DFT results

Task: estimate the HSE06 on r2SCAN geometries result for a Ga atom (bonded to 4 O; 3.82 Å from the defect) at an O vacancy holding one H (charge -1; as H on metal; the missing O was bonded to 2 In and 1 Ga; nearest metals Ga at 1.8 Å, In at 2.2 Å, In at 2.2 Å, Ga at 3.4 Å and In at 3.5 Å) in a-InGaZnO (In:Ga:Zn = 2:3:1) (remark: such values missed their lab check; a learned potential made the glass; it may ionize in a larger cell; metals trap two of the electrons, and in HSE06 such forms are almost never as stable as charge +1; includes a lasting rearrangement of the glass; the sign means little, as η is near 1).
Answer: ⁷¹Ga quadrupolar coupling constant C_Q -15.2 MHz

Task: estimate the LAK on r2SCAN geometries result for a Ga atom (bonded to 4 O; 3.55 Å from the defect) at an O vacancy holding one H (charge -1; as H on metal; the missing O was bonded to 2 In and 1 Ga; nearest metals Ga at 1.7 Å, In at 2.6 Å, Ga at 3.2 Å, Zn at 3.3 Å and In at 3.5 Å) in low-density a-InGaZnO4 (ρ = 4.75 g/cm³) (remark: such values missed their lab check; a learned potential made the glass; it may ionize in a larger cell; metals trap two of the electrons, and in HSE06 such forms are almost never as stable as charge +1).
Answer: ⁷¹Ga quadrupolar coupling constant C_Q -17.2 MHz

Q: What does HSE06 on r2SCAN geometries give for a Ga atom (bonded to 5 O; to 4 O without the defect; 2.76 Å from the defect) at interstitial H (charge +1; as a hydroxyl; nearest metals Ga at 2.5 Å, Zn at 2.6 Å, Ga at 2.8 Å, Ga at 3.4 Å and Zn at 3.5 Å) in gallium zinc oxide (amorphous, 5 Ga per 1 Zn) (remark: such values missed their lab check; a learned potential made the glass; includes a lasting rearrangement of the glass)?
A: The ⁷¹Ga quadrupolar coupling constant C_Q is 15.8 MHz.

Q: What does LAK on r2SCAN geometries give for a Ga atom (bonded to 4 O; 2.70 Å from the defect) at interstitial H (charge -1; as H on metal; nearest metals Ga at 1.7 Å, In at 2.0 Å, Ga at 2.7 Å, In at 3.3 Å and In at 3.3 Å) in amorphous In-Ga oxide (In:Ga = 1:1) (remark: such values missed their lab check; a learned potential made the glass; usually not the lowest form at this charge; the sign means little, as η is near 1)?
A: The ⁷¹Ga quadrupolar coupling constant C_Q is 22.3 MHz.

Q: What does HSE06 on r2SCAN geometries give for a Ga atom (neighbours O at 1.84, 1.84 and 1.84 Å; H at 1.65 Å; nearest metal Zn at 3.09 Å; 1.65 Å from the defect) at an O vacancy holding one H (charge -1; as H on metal; the missing O was bonded to 2 Ga and 1 Zn; nearest metals Ga at 1.8 Å, Zn at 1.9 Å, Ga at 2.7 Å, Ga at 3.1 Å and Ga at 3.4 Å) in a-InGaZnO (In:Ga:Zn = 1:1:4) (remark: such values missed their lab check; a learned potential made the glass; it may ionize in a larger cell; metals trap two of the electrons, and in HSE06 such forms are almost never as stable as charge +1)?
A: The ⁷¹Ga quadrupolar coupling constant C_Q is 13.8 MHz and the electric field gradient asymmetry parameter is 0.85.

Q: What does r2SCAN give for a Ga atom (bonded to 5 O; 3.95 Å from the defect) at interstitial H (charge -1; as H on metal; nearest metals In at 1.8 Å, Ga at 2.7 Å, Ga at 2.7 Å, Zn at 2.8 Å and Zn at 2.9 Å) in a-InGaZnO (In:Ga:Zn = 1:3:2) (remark: such values missed their lab check; a learned potential made the glass; usually not the lowest form at this charge)?
A: The ⁷¹Ga quadrupolar coupling constant C_Q is 22.6 MHz and the electric field gradient asymmetry parameter is 0.14.

Q: What does HSE06 on r2SCAN geometries give for a Ga atom (neighbours O at 1.84, 1.85, 1.98 and 2.28 Å; H at 1.60 Å; nearest metal Ga at 3.03 Å; 1.6 Å from the defect) at an O vacancy holding one H (charge +1; as H on metal; the missing O was bonded to 3 Ga; nearest metals Ga at 1.8 Å, Ga at 2.0 Å, Ga at 2.2 Å, Ga at 3.1 Å and Zn at 3.1 Å) in a-InGaZnO (In:Ga:Zn = 1:4:1) (remark: such values missed their lab check; a learned potential made the glass)?
A: The ⁷¹Ga quadrupolar coupling constant C_Q is -22.1 MHz and the electric field gradient asymmetry parameter is 0.84.

Q: What does LAK on r2SCAN geometries give for a Ga atom (bonded to 5 O; 3.11 Å from the defect) at an O vacancy (charge +2; the missing O was bonded to 3 In; nearest metals In at 2.1 Å, In at 2.4 Å, In at 2.5 Å, Ga at 3.1 Å and Zn at 3.5 Å) in a-InGaZnO (In:Ga:Zn = 5:1:3) (remark: such values missed their lab check; a learned potential made the glass)?
A: The ⁷¹Ga quadrupolar coupling constant C_Q is -11.3 MHz.

Q: What does r2SCAN with semicore states give for a Ga atom (bonded to 4 O at 1.78 to 1.92 Å) in a-InGaZnO (In:Ga:Zn = 1:3:6) (quenched sample no. 2, free of defects) (remark: such values missed their lab check; a learned potential made the glass)?
A: The ⁷¹Ga quadrupolar coupling constant C_Q is -23.2 MHz.

Q: What does HSE06 on r2SCAN geometries give for a Ga atom (bonded to 5 O; 3.98 Å from the defect) at an O vacancy holding two H (charge +2; as one H on metal and a hydroxyl; the missing O was bonded to 3 In; nearest metals In at 2.0 Å, In at 2.2 Å, In at 2.2 Å, Ga at 3.0 Å and Zn at 3.1 Å) in a-InGaZnO (In:Ga:Zn = 4:2:3) (remark: such values missed their lab check; a learned potential made the glass)?
A: The ⁷¹Ga quadrupolar coupling constant C_Q is 15.9 MHz.

Task: estimate the r2SCAN with semicore states result for a Ga atom (bonded to 4 O at 1.81 to 1.95 Å) in a-InGaZnO (In:Ga:Zn = 3:1:1) (quenched sample no. 4, free of defects) (remark: such values missed their lab check; a learned potential made the glass).
Answer: ⁷¹Ga quadrupolar coupling constant C_Q 36.6 MHz

Task: estimate the LAK on r2SCAN geometries result for a Ga atom (neighbours O at 1.82, 1.87, 1.90 and 1.92 Å; nearest metal Ga at 2.80 Å; 2.12 Å from the defect) at an O vacancy (charge +2; the missing O was bonded to 3 Ga; nearest metals Ga at 1.7 Å, Ga at 2.1 Å, Ga at 2.2 Å, Ga at 2.4 Å and Ga at 3.2 Å) in indium gallium oxide (amorphous, 1 In per 5 Ga) (remark: such values missed their lab check; a learned potential made the glass).
Answer: ⁷¹Ga quadrupolar coupling constant C_Q 22.3 MHz and electric field gradient asymmetry parameter 0.84